DFT results

According to r2SCAN+rVV10, an isolated Cr atom on unsupported graphene with a divacancy whose rim has 4 C sites occupied by O (relaxed adsorption geometry) (remark: the spin state depends on the k-mesh) has a m_Hirshfeld(Cr) of 4.65 μ_B and a net spin magnetization of 5 μ_B.
According to r2SCAN + T-matrix and Boltzmann transport, the O vacancy in monoclinic gallium(III) oxide (O site with CN = 3 (two neighbors are tetrahedral Ga), charge state +2, carrier scattering omitted, defect density 1E20/cm3, direction-averaged) (remark: this method missed its lab check on dopants that give free carriers; the defect's scattering is probably a little low; a lower structure may have been missed; this charge state may not be the stable one) has a κ_lat(200 K) of 20.3 W m⁻¹ K⁻¹, a κ_lat(400 K) of 10.6 W m⁻¹ K⁻¹ and a κ_lat(600 K) of 7.36 W m⁻¹ K⁻¹.